DFT results

Formula; Space group; System; Method; Remark; Result
orthorhombic Rb₂TiF₅ (rubidium titanium fluoride); Immm; (100) slab, 10.0 Å slab; SevenNet-l3i5 (machine-learned potential); doubtful; surface energy 0.30 J/m²
fergusonite lutetium niobate; C2/c; Mn_{Nb} center, 12.5% Mn doping; r2SCAN; -; "calculated widest gap near the Fermi level 1.700 eV; calculated gap between filled and empty levels 1.700 eV"
triclinic Zr₆Si₂O₁₅F; P1; two dopants in close proximity; r2SCAN+D3(BJ)-ATM; doubtful; "net spin moment of the cell 0.001 μB; interaction energy of the pair (negative for attraction) 0.053 eV"
trigonal CsRbCd₂P₂ (cesium rubidium cadmium phosphide); P3̄m1; Ge_{P} center, 1 in every 8 substituted; r2SCAN; -; "lattice constant a 4.432 Å; lattice constant c 11.26 Å; mean distance from the doped site to its 3 nearest neighbours 2.598 Å; change in volume per atom 1.635 %"